Calculated properties

Q: What does DFT (LDA) give for a (110)-oriented surface of tetragonal Nb2TaCN2 (space group I4mm, no. 107) (8.8 Å thin film)?
A: The work function is 3.79 eV.

Task: estimate the DFT (PBEsol) result for the (110) surface of ScGa (space group Pm-3m) (4.7 Å film).
Answer: density of states within about 0.2 eV of the Fermi level 1.047 states/eV per atom

Q: What does DFT (PBE) give for a (001)-oriented surface of cubic Te (space group Pm-3m, no. 221) (9.6 Å thin film)?
A: The work function is 4.44 eV.
Experiment gives Te (A8, P3121) a work function of 4.76 eV (photoelectric).

Task: estimate the DFT (LDA) result for a neutral O interstitial in Zn3InAlO6 (space group R3m) (33-atom cell, from the pure elements) (remark: doubtful: it includes the strain energy of another functional's geometry).
Answer: defect formation energy 1.08 eV